Calculated properties

DFT (r2SCAN) run on AuCu2Ag4In2 in Cm finished: mass density = 10.71 g/cc, mean nearest-neighbor separation = 2.830 Å, cell parameter a = 9.206 Å, b-axis lattice constant = 4.037 Å, unit cell dimension c = 8.732 Å, conventional-cell β = 109.8 deg